Calculated properties

(0001) face of beta-Si3N4 bearing 6.0 NH2 and 6.0 NH species per square nanometre, C atom (in a molecule with no bond to the surface; bonded to H and 2 C; one of 4 alike) of intact adsorbed benzotriazole, adsorbate coverage of 0.67 per nm² by PBEsol ΔSCF on r²SCAN+rVV10 geometries (remark: not checked against measurements) -> core-level C 1s binding-energy shift (relative to C bonded to H and 2 C in gaseous benzotriazole, a mean over 4 such atoms) -1.55 eV